At the RPBE at r²SCAN's lattice level, O in an interstitial position in zinc-blende indium phosphide (charge 0, C1 but nearly Cs symmetry) (remark: the defect has a further local mode, which wasn't calculated) shows an O-P bond distance at the defect in the 64-site cell with one k-point of 1.603 Å. At the r²SCAN+rVV10 level, an O atom (bonded to P, and to Ru of the surface) of intact adsorbed BuPO3H2 on Ru(0001) surface with a 1/4 ML p(2×2) oxygen adlayer in hcp hollow sites (coverage 0.57 per nm²) shows an O–P bond length of 1.51 Å, an O(adsorbate)-Ru(surface) bond distance of 2.08 Å and a vertical offset Δz from the highest non-H atom of the pre-adsorption surface of 0.9 Å.